First-principles data

* hydroxyl-terminated α-Al2O3(0001) (bridging OH, 15.3 nm⁻²), ordered monolayer of the aminosilane C22H49NSi (O-H* + R-SiMe2(NMe2) → O-SiMe2R* + HNMe2, R = octadecyl), Γ = 3.41 molecules nm⁻², 2/cell: rev-vdW-DF2 (remark: this kind of calculation missed its lab check) coating thickness t (highest atom of the surface before coating to highest atom of the monolayer, H ignored) 17.6 angstrom
* bare monoclinic HfO2(001) substrate, ordered monolayer of the thiol C12H26S (R-SH → RS* + H*, R = dodecyl, H* on a surface anion), Γ = 3.79 molecules nm⁻², 1/cell: rev-vdW-DF2 (remark: this kind of calculation missed its lab check) coating thickness t (highest atom of the surface before coating to highest atom of the monolayer, H ignored) 11.3 angstrom